Calculated properties

Within RPBE//r²SCAN+rVV10, the etch step *ReCl4 + *Cl → ReCl5(g) (the Re is an adatom, and takes Cl from the terrace) on Cl-covered Re(0001) (5.7 Cl atoms per nm² on the terrace) (1.05 nm² slab cell) (remark: not checked against measurements; a structure isn't fully relaxed; the saddle may be that of another motion) is found to have a reverse barrier (from the adsorbed products) of 0.25 eV.